Calculated properties

Q: What does r2SCAN+D3(BJ) give for a 2D form of monoclinic WMo4S10 [Cm] (2L)?
A: The cleavage energy is 0.47 J/m².

Q: What does HSE06+D3 give for a 2D form of trigonal CdI2 [P-3m1] (2L)?
A: The cleavage energy is 0.14 J/m².

Q: What does rev-vdW-DF2 give for a 2D form of monoclinic Zr3S3Se2Te [Cm] (2L)?
A: The cleavage energy is 0.32 J/m².

Q: What does r2SCAN+D3(BJ) give for a 2D form of monoclinic Sb6S2Se2Te5 [C2/m] (2L)?
A: The cleavage energy is 0.31 J/m².

Task: estimate the r2SCAN+D3(BJ) result for a 2D form of monoclinic HfZrS4 [C2/m] (1L).
Answer: cleavage energy 0.33 J/m²

Task: estimate the HSE06+D3 result for a 2D form of monoclinic CuGeO3 [C2/m] (2L) (remark: not the ground state).
Answer: cleavage energy 0.32 J/m²

Q: What does rVV10 give for a 2D form of monoclinic MoO2Cl2 [Cc] (2L)?
A: The cleavage energy is 0.23 J/m².

Task: estimate the rVV10 result for a 2D form of trigonal MgMn2O8 [P-3m1] (2L).
Answer: cleavage energy 0.35 J/m²

Q: What does BEEF-vdW give for a 2D form of rhombohedral LuH2Br [R-3m] (1L)?
A: The cleavage energy is 0.19 J/m².

Q: What does optB88-vdW give for a 2D form of monoclinic PdSnSe3 [P2_1/m] (1L)?
A: The cleavage energy is 0.40 J/m².

Task: estimate the MACE-MPA-0+D3(BJ) (machine-learned potential) result for a 2D form of monoclinic Sn5S2Se8 [C2/m] (2L).
Answer: cleavage energy 0.38 J/m²

Q: What does rVV10 give for a 2D form of monoclinic Hf5Se6Te4 [Cm] (2L)?
A: The cleavage energy is 0.38 J/m².

Task: estimate the r2SCAN+D3(BJ) result for a 2D form of tetragonal ThNI [P4/nmm] (3L).
Answer: cleavage energy 0.29 J/m²

Task: estimate the r2SCAN+D3(BJ) result for a 2D form of monoclinic YHSe2 [P2_1/m] (1L).
Answer: cleavage energy 0.27 J/m²

Q: What does r2SCAN+D3(BJ) give for a 2D form of monoclinic HfTe5 [Cm] (2L)?
A: The cleavage energy is 0.33 J/m².

Q: What does rev-vdW-DF2 give for a 2D form of monoclinic TaNi2S3 [P2_1/m] (1L)?
A: The cleavage energy is 0.39 J/m².

Task: estimate the r2SCAN+D3(BJ) result for a 2D form of trigonal Y2CI2 [P-3m1] (3L).
Answer: cleavage energy 0.28 J/m²

Task: estimate the r2SCAN+D3(BJ)-ATM result for a sheet of In2Ga2Se3Te [Pm] (1 layer).
Answer: cleavage energy 0.14 J/m²

Q: What does rVV10 give for a sheet of TiPtSe4 [C2/m] (2 layers)?
A: The cleavage energy is 0.50 J/m².

Q: What does rev-vdW-DF2 give for a 2D form of orthorhombic WVS4 [Pmma] (1L)?
A: The cleavage energy is 0.42 J/m².

Task: estimate the HSE06+D3 result for a 2D form of monoclinic TeSe2 [C2] (5L).
Answer: cleavage energy 0.25 J/m²

Q: What does rVV10 give for a 2D form of monoclinic RhPoBr [C2/m] (2L)?
A: The cleavage energy is 0.48 J/m².

Task: estimate the HSE06+D3 result for a 2D form of monoclinic WMoSe2Te2 [C2/m] (2L).
Answer: cleavage energy 0.39 J/m²

Task: estimate the PET-OMat-S+D3(BJ) (machine-learned potential) result for a 2D form of hexagonal In2SeS [P6_3mc] (4L).
Answer: cleavage energy 0.33 J/m²

Task: estimate the HSE06+D3 result for a 2D form of rhombohedral Bi2S2Te [R-3m] (1L).
Answer: cleavage energy 0.23 J/m²

Q: What does rev-vdW-DF2 give for a 2D form of hexagonal InGaS2 [P6_3mc] (2L)?
A: The cleavage energy is 0.27 J/m².

Task: estimate the r2SCAN+D3(BJ) result for a 2D form of rhombohedral LaHCl2 [R3m] (1L).
Answer: cleavage energy 0.21 J/m²

Q: What does r2SCAN+D3(BJ) give for a sheet of HfZrSSe3 [Cm] (1 layer)?
A: The cleavage energy is 0.34 J/m².

Q: What does HSE06+D3 give for a sheet of HgNO3I [Pnma] (2 layers)?
A: The cleavage energy is 0.17 J/m².

Q: What does HSE06+D3 give for a 2D form of rhombohedral CaMgP2Se6 [R3] (1L)?
A: The cleavage energy is 0.18 J/m².

Q: What does HSE06+D3 give for a 2D form of rhombohedral ScBr3 [R-3] (1L)?
A: The cleavage energy is 0.13 J/m².

Task: estimate the r2SCAN+D3(BJ) result for a 2D form of 2H-TaS2 (1L).
Answer: cleavage energy 0.43 J/m²